{"formula": "Co2B3", "sg": "P63/mmc", "case": "on the lattice of Ru2B3", "xc": "TPSS", "calculated bandgap energy [eV]": 0.00}